{"compound": "Mg3GeTe4", "space_group": "I-42m", "method": "r2SCAN", "refractive index for light polarized perpendicular to the c axis": 2.577, "refractive index for polarisation parallel to the c-axis": 2.520}
{"compound": "ZnGaON", "space_group": "Pmc21, no. 26", "method": "r2SCAN", "n (E ∥ a)": 2.255, "index of refraction for b-polarized light": 2.227, "refractive index for polarisation parallel to the c-axis": 2.265}
{"compound": "Zn2SnSiN4", "space_group": "Pmn21, no. 31", "method": "r2SCAN", "n (E ∥ a)": 2.381, "index of refraction for b-polarized light": 2.329, "refractive index for polarisation parallel to the c-axis": 2.397}
{"compound": "HgIn4P4S", "space_group": "R3m, no. 160", "method": "r2SCAN", "refractive index for light polarized perpendicular to the c axis": 3.065, "refractive index for polarisation parallel to the c-axis": 3.108}
{"compound": "CdBeTe2", "space_group": "Pmc21", "method": "r2SCAN", "n (E ∥ a)": 2.640, "index of refraction for b-polarized light": 2.713, "refractive index for polarisation parallel to the c-axis": 2.714}
{"compound": "CuGaI4", "space_group": "I-4, no. 82", "method": "r2SCAN", "refractive index for light polarized perpendicular to the c axis": 2.170, "refractive index for polarisation parallel to the c-axis": 2.275}
{"compound": "Ca2ZnMoN4", "space_group": "Pmn21, no. 31", "method": "r2SCAN", "n (E ∥ a)": 2.485, "index of refraction for b-polarized light": 2.250, "refractive index for polarisation parallel to the c-axis": 2.371}
{"compound": "Ba(PF6)2", "space_group": "P-4m2, no. 115", "method": "r2SCAN", "refractive index for light polarized perpendicular to the c axis": 1.356, "refractive index for polarisation parallel to the c-axis": 1.351}
{"compound": "KVO2(SO4)", "space_group": "P212121, no. 19", "method": "r2SCAN", "n (E ∥ a)": 1.865, "index of refraction for b-polarized light": 1.711, "refractive index for polarisation parallel to the c-axis": 1.749}
{"compound": "Ag2BeSnSe4", "space_group": "I-4, no. 82", "method": "r²SCAN and r²SCAN+rVV10", "refractive index for light polarized perpendicular to the c axis": 2.877, "refractive index for polarisation parallel to the c-axis": 2.879}
{"compound": "BaZnOTe", "space_group": "P63mc, no. 186", "method": "r²SCAN and r²SCAN+rVV10", "refractive index for light polarized perpendicular to the c axis": 2.518, "refractive index for polarisation parallel to the c-axis": 2.118}
{"compound": "CdC2H3PO3·H2O", "space_group": "Pmn21, no. 31", "method": "r²SCAN and r²SCAN+rVV10", "n (E ∥ a)": 1.615, "index of refraction for b-polarized light": 1.689, "refractive index for polarisation parallel to the c-axis": 1.717}
{"compound": "Zn2VIO7", "space_group": "Pc", "method": "r2SCAN", "refractive index for light polarized at θ = 7° from z and φ = 0° from x": 1.982, "index of refraction for b-polarized light": 2.090, "refractive index for light polarized at θ = 83° from z and φ = 180° from x": 2.144}
{"compound": "BaSnGe3O9", "space_group": "P-6c2, no. 188", "method": "r2SCAN", "refractive index for light polarized perpendicular to the c axis": 1.743, "refractive index for polarisation parallel to the c-axis": 1.738}
{"compound": "AgBSe2", "space_group": "I-42d, no. 122", "method": "r2SCAN", "refractive index for light polarized perpendicular to the c axis": 2.887, "refractive index for polarisation parallel to the c-axis": 2.752}
{"compound": "In7Te10", "space_group": "R32, no. 155", "method": "r²SCAN and r²SCAN+rVV10", "refractive index for light polarized perpendicular to the c axis": 2.865, "refractive index for polarisation parallel to the c-axis": 2.976}